Simulation summary

* V5Ge3B (No. 193): r²SCAN mean Bader basin volume (V) 10.1 Å³, mean Bader basin volume (Ge) 17.7 Å³, mean Bader basin volume (B) 10.7 Å³
* Ti2BaO5 (No. 62): r²SCAN mean Bader basin volume (Ba) 23.3 Å³, mean Bader basin volume (Ti) 7.4 Å³, mean Bader basin volume (O) 14.4 Å³
* Ba2AgHfS5 (Cmc21): r2SCAN+rVV10 mean Bader basin volume (Ag) 20.9 Å³, mean Bader basin volume (Ba) 25.3 Å³, mean Bader basin volume (Hf) 12.7 Å³, mean Bader basin volume (S) 27.9 Å³
* Rh3Y2La (No. 164): r²SCAN mean Bader basin volume (La) 20.1 Å³, mean Bader basin volume (Y) 14.9 Å³, mean Bader basin volume (Rh) 25.3 Å³
* Cu4Al (P213): r²SCAN mean Bader basin volume (Cu) 13.6 Å³, mean Bader basin volume (Al) 6.5 Å³
* Zn5Sc6Ge (No. 65): r²SCAN mean Bader basin volume (Sc) 12.2 Å³, mean Bader basin volume (Zn) 23.8 Å³, mean Bader basin volume (Ge) 28.6 Å³
* YPdZn4 (F-43m): r²SCAN mean Bader basin volume (Y) 14.8 Å³, mean Bader basin volume (Pd) 21.2 Å³, mean Bader basin volume (Zn) 15.2 Å³
* Li2YTl (Fm-3m): r²SCAN mean Bader basin volume (Li) 3.7 Å³, mean Bader basin volume (Y) 20.8 Å³, mean Bader basin volume (Tl) 51.0 Å³
* VNiPt3 (C2/c): r²SCAN mean Bader basin volume (V) 9.0 Å³, mean Bader basin volume (Ni) 10.6 Å³, mean Bader basin volume (Pt) 16.8 Å³
* C13H12Cl2O6Zn (P-1): r2SCAN+rVV10 mean Bader basin volume (Zn) 10.3 Å³, mean Bader basin volume (H) 6.2 Å³, mean Bader basin volume (C) 9.1 Å³, mean Bader basin volume (O) 14.8 Å³, mean Bader basin volume (Cl) 31.3 Å³
* Pr2ZnPdO6 (P21/c): r²SCAN mean Bader basin volume (Pr) 16.4 Å³, mean Bader basin volume (Zn) 8.1 Å³, mean Bader basin volume (Pd) 10.7 Å³, mean Bader basin volume (O) 11.9 Å³
* Hf2ZrFe9 (R-3m): r²SCAN mean Bader basin volume (Hf) 14.3 Å³, mean Bader basin volume (Zr) 14.5 Å³, mean Bader basin volume (Fe) 13.9 Å³
* Sr6Bi2SbP (P21/c): r2SCAN+rVV10 mean Bader basin volume (Sr) 23.9 Å³, mean Bader basin volume (Bi) 71.4 Å³, mean Bader basin volume (Sb) 60.7 Å³, mean Bader basin volume (P) 46.9 Å³
* Ti2AlN (P63/mmc): r²SCAN mean Bader basin volume (Ti) 10.1 Å³, mean Bader basin volume (Al) 20.8 Å³, mean Bader basin volume (N) 11.2 Å³
* hexagonal Na3Sb (No. 194): r2SCAN+rVV10 mean Bader basin volume (Na) 12.0 Å³, mean Bader basin volume (Sb) 78.9 Å³
* NaTlSe2O8 (No. 12): r²SCAN mean Bader basin volume (Na) 8.8 Å³, mean Bader basin volume (Tl) 15.4 Å³, mean Bader basin volume (Se) 8.6 Å³, mean Bader basin volume (O) 16.6 Å³